Brittle cleavage on a (0001) plane containing an interstitial oxygen layer in cobalt (Co) in P63/mmc, no. 194 (O coverage 4.78 atoms nm⁻² or 1 per 4 primitive 1×1 cells, no net cell charge, cleavage through a 1.98 Å interlayer gap) was studied in RPBE on rescaled PBEsol geometries (remark: not checked against measurements), where its E_seg per O atom (bulk → relaxed cleavage surface, negative values weaken cohesion) equals -2.75 eV, its relative change in relaxed work of separation with respect to the pure crystal equals -52.9 % and its Griffith work of fracture after relaxation (both fracture surfaces together) equals 1.788 J m-2.

Within r2SCAN+rVV10, the reaction Si-Si + HCl → Si-Cl + H-Si of one molecule with one Si-Si bond in amorphous SiOₓ with x = 1.5 (modelled as Si44O66) (at one 2.33 Å bond picked as typical, with the attacked Si bonded to 3 O and 1 Si, and the leaving Si to 1 O and 3 Si at angles of 104°, 108° and 114° to the bond) (remark: this method missed its lab check on reaction energies; the glass is a bond-switching model) is found to have a change in Gibbs free energy on reaction at 1 bar per gaseous species and 25 °C of 0.63 eV, a change in Gibbs free energy on reaction at 1 bar per gaseous species and 400 °C of 1.23 eV and a change in Gibbs free energy on reaction at 1 bar per gaseous species and 900 °C of 2.00 eV.

Within HSE06 ΔSCF on r2SCAN+rVV10 geometries, a C atom (bonded to H and 2 C; one of 4 alike) of intact adsorbed benzotriazole on monoclinic HfO2(-111) fluorinated to 18.3 F atoms/nm² (at a coverage of 0.76/nm²) (remark: its lab check passed, but had no case like this; the surface is metastable, as it has a lower form; a bond of the surface opens) is found to have a C 1s core-level binding energy (CLBE, from the surface's pre-adsorption vacuum level, aligned to one measured peak) of 291.75 eV.

A defect pair of substitutional Te and substitutional Zn in silicon (Si) (charge +1, spin 1/2, about Cs symmetry, nucleus: Si with 4 Si at 2.35 to 2.36 Å, 3.78 Å from the atom with the most spin, mean of 2 alike) was studied in DD-PBE0 on HSE06 geometries (remark: probably depends on the cell's size), where its Voronoi spin population of the atom equals 0.013 electrons.

Within DFT (r2SCAN), an In atom (bonded to 5 O; 3.33 Å from the defect) at interstitial H (charge -1; as H on metal; nearest metals Ga at 1.7 Å, Ga at 1.9 Å, Ga at 2.8 Å, Ga at 2.9 Å and In at 3.3 Å) in amorphous oxide with a metal composition of In:Ga:Zn = 3:2:1 (remark: such values missed their lab check, which had only other elements; a learned potential made the glass; usually not the lowest form at this charge) is found to have a ¹¹⁵In quadrupole coupling C_Q (eQV_zz/h) of 226 MHz and an electric-field-gradient (EFG) asymmetry η of 0.69.

Within hybrid DFT (HSE06), a defect pair of a C self-interstitial and interstitial N in 4H-silicon carbide (minimum-energy configuration at every charge state) (remark: not checked against measurements) is found to have a lowest principal value of the elastic dipole tensor for q = -1, EF = E_VBM (positive = expansive) of 12.2 eV, a median eigenvalue of Pij for q = -1 and EF = Ev (positive = lattice expansion) of 19.2 eV and a maximum principal elastic dipole, charge -1, EF − E_VBM = 0 (positive for expansion) of 53.1 eV.

the reaction Ti(C6H6)2* → Ti(C6H6)* + C6H6* on Si-terminated C54-TiSi2(111) precovered with 1.7 C6H6 per nm² (slab cell with a surface area of 1.82 nm²) was studied in harmonic transition-state theory on rev-vdW-DF2 (remark: this method missed its lab check on clean surfaces' barriers; the path may rise further; only an estimate, as no saddle converged; may be too fast, as any rise to the separated fragments isn't counted), where its lg(k_fwd/s⁻¹) at 200 °C equals 4.0, its lg(k_fwd/s⁻¹) at 300 °C equals 5.7 and its lg(k_fwd/s⁻¹) at 400 °C equals 6.9.

gaseous BH3(NMe3) (name: trihydrido(trimethylamine)boron) was studied in binary-encounter-Bethe (BEB) theory on Hartree-Fock orbitals with an ωB97M-V threshold (remark: this method missed its lab check), where its maximum total electron-impact ionization cross section equals 13.5 Å².